According to r2SCAN+rVV10, cubic chromium diselenide (space group Fd-3m) has a bulk elastic modulus of 49 GPa.
According to hybrid DFT (HSE06), monoclinic I3TaTe (space group C2/c) has a net magnetic moment μ of 0.0 Bohr magnetons per atom.
According to r2SCAN+rVV10, for its lowest face, rhombohedral B3KLiSi (space group R-3m) has a surface formation energy per unit area of 0.14 J m-2 and a surface IP of 1.71 eV.
According to r2SCAN+rVV10, TlCdCl3 (space group Pnma) has a net magnetic moment μ of 0.0 Bohr magnetons per atom.
According to DFT (r2SCAN), tetragonal Co2CuFe9 (space group P4/mmm) has a net magnetic moment μ of 2.3 Bohr magnetons per atom.
According to r2SCAN+rVV10, hexagonal CsHf3Te3 (space group P6_3/m) has a calculated VBM–CBM gap of 0.0 eV.
According to DFT (r2SCAN), CoNi3GaGe3 (space group R3) has a mean atomic volume of 12 Å^3/atom.
According to DFT (r2SCAN), CsLi2AlO3 (space group Ama2) has a net magnetic moment μ of 0.0 Bohr magnetons per atom.